transition-state theory on rev-vdW-DF2//r2SCAN+rVV10 run on clean Mo(110), reaction Ru(EtCp)2 → Ru(EtCp)* + EtCp* (Ru(EtCp)2 = bis(ethylcyclopentadienyl)ruthenium) at a full inhibitor layer of butanethiol (bound by BuSH → C4H9S* + ½ H2; 5.9 per nm²), cell footprint 1.54 nm², gas pressure set to 10 Pa (remark: not checked against measurements; from a constrained structure, not a true saddle; the inhibitors move aside, over an unknown barrier; with estimated vibrations) finished: decadic logarithm of the rate coefficient in s⁻¹ for reaction out of the adsorbed state at 250 °C = -65.7
transition-state theory on optB88-vdW//r2SCAN+rVV10 run on hydroxylated SiO₂(101) in the α-cristobalite phase with 4.9 single (Q³) silanol sites per nm², reaction O-H* + MoOCl4 → O-MoCl4(OH)*, cell footprint 1.63 nm², gas pressure set to 10 Pa (remark: r2SCAN+rVV10 missed its lab check on sticking probabilities; a higher saddle may lie on the way; with estimated vibrations) finished: decadic logarithm of the rate coefficient in s⁻¹ for reaction out of the adsorbed state at 250 °C = 8.1
transition-state theory on rev-vdW-DF2//r2SCAN+rVV10 run on non-crystalline RuO₂ skin on Ru(0001) carrying 3.8 OH groups per nm² (native oxide of ruthenium, modelled), reaction SiMe3(NMe2) → C5H14NSi* + H* (by C-H scission; SiMe3(NMe2) = (dimethylamino)trimethylsilane), cell footprint 1.57 nm², gas pressure set to 10 Pa (remark: this method missed its lab check on sticking probabilities; includes a change of the surface's moments; includes a rearrangement of the surface; its electronic state is in doubt; one patch of a glass that a learned potential made; with estimated vibrations) finished: decadic logarithm of the rate coefficient in s⁻¹ for reaction out of the adsorbed state at 250 °C = 3.9
transition-state theory on rev-vdW-DF2//r2SCAN+rVV10 run on amorphous WO3 with 4.1 OH per nm² (a model of tungsten's native oxide), reaction O-H* + Ru(EtCp)(NC4H4) → O-Ru(NC4H4)* + EtCpH (Ru(EtCp)(NC4H4) = (ethylcyclopentadienyl)(pyrrolyl)ruthenium), 1.46 nm² cell, gas at 10 Pa (remark: this method missed its lab check on sticking probabilities; a lower path may exist; one patch of a glass that a learned potential made; with estimated vibrations) finished: decadic logarithm of the rate coefficient in s⁻¹ for reaction out of the adsorbed state at 250 °C = -1.4
transition-state theory on HSE06-D3(BJ)//r2SCAN+rVV10 run on hydroxylated m-ZrO₂(-111) slab carrying 4.5 bridging OH per nm², reaction MoCl5 → MoCl4* + Cl* at a full inhibitor layer of acetic acid (bound by AcOH + OH* → C2H3O2* + H2O; 4.5 per nm²), less one molecule per cell,, cell footprint 1.33 nm², gas pressure set to 10 Pa (remark: not checked against measurements; a higher saddle may lie on the way; an unconfirmed saddle; with estimated vibrations) finished: decadic logarithm of the rate coefficient in s⁻¹ for reaction out of the adsorbed state at 400 °C = 7.8
transition-state theory on rev-vdW-DF2//r2SCAN+rVV10 run on β-Si₃N₄(0001) with mixed OH/NH termination (6.0 and 6.0 groups per nm², respectively), reaction N-H* + Hf(NMe2)4 → N-Hf(NMe2)3* + HNMe2 (Hf(NMe2)4 = tetrakis(dimethylamido)hafnium), cell footprint 1.50 nm², gas pressure set to 10 Pa (remark: this method missed its lab check on sticking probabilities; an upper limit; from a constrained structure, not a true saddle; the slab has a lower form; with estimated vibrations) finished: decadic logarithm of the rate coefficient in s⁻¹ for reaction out of the adsorbed state at 250 °C = 7.0
transition-state theory on optB88-vdW//r2SCAN+rVV10 run on amorphous HfO₂ with 6.7 OH/nm², reaction EtOH → OEt* + H* (by O-H scission; EtOH = ethanol), cell footprint 1.19 nm², gas pressure set to 10 Pa (remark: r2SCAN+rVV10 missed its lab check on sticking probabilities; one patch of a glass that a learned potential made; with estimated vibrations) finished: decadic logarithm of the rate coefficient in s⁻¹ for reaction out of the adsorbed state at 250 °C = 8.3
transition-state theory on rev-vdW-DF2//r2SCAN+rVV10 run on amorphous Al₂O₃ with 7.2 OH/nm², reaction O-H* + MoCl5 → O-MoCl4* + HCl at a full inhibitor layer of pivalic acid (bound by tBuCOOH + OH* → C5H9O2* + H2O; 3.6 per nm²), less one molecule per cell,, cell footprint 1.11 nm², gas pressure set to 10 Pa (remark: not checked against measurements; from a constrained structure, not a true saddle; one patch of a glass that a learned potential made; the slab has a lower form; the true top may be higher; with estimated vibrations) finished: decadic logarithm of the rate coefficient in s⁻¹ for reaction out of the adsorbed state at 400 °C = 2.2
transition-state theory on optB88-vdW//r2SCAN+rVV10 run on clean Ru(0001), reaction [C4H9S]* + HfCp(OMe)3 → OMe* + [C4H9S]Hf(C5H5)(OMe)2 (HfCp(OMe)3 = (cyclopentadienyl)trimethoxohafnium) at a full inhibitor layer of butanethiol (bound by BuSH → C4H9S* + ½ H2; 5.7 per nm²), less one molecule per cell,, cell footprint 1.57 nm², gas pressure set to 10 Pa (remark: not checked against measurements; from a constrained structure, not a true saddle; the true top may be higher; with estimated vibrations) finished: decadic logarithm of the rate coefficient in s⁻¹ for reaction out of the adsorbed state at 250 °C = -22.9
transition-state theory on rev-vdW-DF2//r2SCAN+rVV10 run on Cu₂O(100) model of the Cu native oxide, with 5.6 bridging OH sites per nm², reaction Ru(C6H6)(chd) → Ru(C6H6)* + chd (Ru(C6H6)(chd) = (benzene)(1,3-cyclohexadiene)ruthenium), cell footprint 1.43 nm², gas pressure set to 10 Pa (remark: this method missed its lab check on sticking probabilities; a lower path may exist; from a constrained structure, not a true saddle; with estimated vibrations) finished: decadic logarithm of the rate coefficient in s⁻¹ for reaction out of the adsorbed state at 250 °C = -14.7
transition-state theory on optB88-vdW//r2SCAN+rVV10 run on bare Cu(111), reaction Hf(NEtMe)4 → Hf(NEtMe)3* + NEtMe* (Hf(NEtMe)4 = tetrakis(ethylmethylamido)hafnium), 1.48 nm² cell, gas at 10 Pa (remark: r2SCAN+rVV10 missed its lab check on sticking probabilities) finished: decadic logarithm of the rate coefficient in s⁻¹ for reaction out of the adsorbed state at 250 °C = 8.1
transition-state theory on ωB97M-V//r2SCAN+rVV10 run on amorphous Ta₂O₅ with 4.7 OH/nm², reaction O-H* + Hf(MeCp)2Me(OMe) → O-Hf(MeCp)2Me* + MeOH (Hf(MeCp)2Me(OMe) = methoxo(methyl)bis(methylcyclopentadienyl)hafnium), cell footprint 1.27 nm², gas pressure set to 10 Pa (remark: r2SCAN+rVV10 missed its lab check on sticking probabilities; one patch of a glass that a learned potential made; the adsorbed molecule has a nearly broken bond; the slab has a lower form; with estimated vibrations) finished: decadic logarithm of the rate coefficient in s⁻¹ for reaction out of the adsorbed state at 250 °C = 5.8